Simulation summary

Task: estimate the RPBE result for a neutral Al monovacancy (site 3 of 3) in trigonal ordered Ga0.5Al0.5Sb (space group P3m1) (36-atom cell) (remark: doubtful).
Answer: net spin moment of the cell 0.999 μB

Q: What does DFT-r2SCAN give for a 2D form of rhombohedral MoSeTe (space group R3m) (1 layer) (remark: doubtful)?
A: The ionization energy is 5.72 eV.